Computed values

According to PBEsol, Fe migration by the interstitial mechanism in HfSiO4 in I41/amd (path: the lowest for long-range travel along one line, charge +3) (remark: the supercell may bias an open shell's anisotropy; not checked against measurements) has a slope of the migration barrier with tensile biaxial strain in the (001) plane of -42 meV/% and a slope of the migration barrier with tensile strain under uniaxial stress along [100] of -20 meV/%.

At the PBEsol level, diffusion of interstitial Ni in α-quartz germanium dioxide (path: the lowest for long-range travel along one line, charge +2) (remark: a rival form or path lies close; the supercell may bias an open shell's anisotropy; not checked against measurements) shows a slope of the migration barrier with tensile biaxial strain in the (001) plane of -12 meV/%, a slope of the migration barrier with tensile strain under uniaxial stress along [100] (minimum over orientations) of -17 meV/% and a slope of the migration barrier with tensile strain under uniaxial stress along [100] (maximum over orientations) of 22 meV/%.

At the HSE06 level, diffusion of interstitial Pd in cubic yttrium oxide (path: the lowest for long-range travel, charge +2) (remark: a change of spin could lower the barrier; the supercell may bias an open shell's anisotropy; not checked against measurements) shows a slope of the migration barrier with tensile biaxial strain in the (001) plane (minimum over orientations) of -78 meV/%, a slope of the migration barrier with tensile biaxial strain in the (001) plane (maximum over orientations) of 8 meV/%, a slope of the migration barrier with tensile strain under uniaxial stress along [110] (minimum over orientations) of -82 meV/% and a slope of the migration barrier with tensile strain under uniaxial stress along [110] (maximum over orientations) of 56 meV/%.

According to r2SCAN, diffusion of interstitial Ni in wurtzite zinc oxide in P6_3mc (path: the lowest for long-range travel within one plane, charge +2) (remark: a rival form or path lies close; the supercell may bias an open shell's anisotropy; not checked against measurements) has a slope of the migration barrier with tensile biaxial strain in the (001) plane of -41 meV/%, a slope of the migration barrier with tensile strain under uniaxial stress along [100] (minimum over orientations) of -24 meV/% and a slope of the migration barrier with tensile strain under uniaxial stress along [100] (maximum over orientations) of 8 meV/%.